Computed values

r²SCAN+rVV10 with HSE06 band edges gives cubic germanium(110) with a monoclinic lead sesquioxide (100) overlayer a valence band lineup (Pb$_2$O$_3$ measured from Ge) of -1.23 eV and a conduction band lineup (Pb$_2$O$_3$ measured from Ge) of 0.0822 eV.